First-principles data

monoclinic PdNb2S6 [C2/m, monoclinic], sheet, 2 monolayers / PBE+D3(BJ) / density of states within about 0.2 eV of the Fermi level 0.160 states/eV per atom
AuSbTe2 [R3m], (11-20) surface, 4.1 Å film / PBE / surface energy 0.22 J/m2
monoclinic MoReS4 [Pm, monoclinic] / PBE+D3(BJ) / mean spacing of the layers 5.999 Å
monoclinic W3Ge2Si4 [C2/m, monoclinic], (1 0 0) surface plane, film thickness 17.8 Å / LDA / mean distance to the nearest neighbour 2.537 Å / distance between the film's outermost nuclei 17.09 Å / shortest distance between two atoms 2.395 Å
tetragonal copper monoxide (CuO) [P4_2/mmc, tetragonal], (1 0 1) surface plane, film thickness 10.0 Å / PET-OMat-S (machine-learned potential) / surface energy 0.67 J/m2
orthorhombic WMo2VS8 [Pmm2, orthorhombic], neutral Va(Mo) defect (site 2 of 2), periodic cell with 24 atoms / LDA / density of states within about 0.4 eV of the Fermi level 0.612 states/eV per atom / net spin moment of the cell 0.003 μB / largest spin moment on one atom 0.001 μB
W3Ag2 [Fmmm], (010) surface, 4.4 Å film / AM05 / work function 4.27 eV
tetragonal TiVO4 [I-4m2, tetragonal], (1 0 0) surface plane, film thickness 7.5 Å / PBE / mean distance to the nearest neighbour 1.833 Å / distance between the film's outermost nuclei 6.114 Å / shortest distance between two atoms 1.733 Å